Computed values

Within rev-vdW-DF2, an ordered monolayer of the thiol C12H26S (R-SH → RS* + ½ H2, R = dodecyl) on bare Cu(111) (4.55 molecules per nm², 1 per cell) (remark: not checked against measurements; without the metal adatoms that real thiolates bind) is found to have a monolayer formation energy per molecule from the uncoated substrate and the vapor (negative values favorable) of -2.05 eV and an area-normalised energy of reaction between the uncoated substrate and the vapour (negative when exothermic) of -9.3 eV/nm².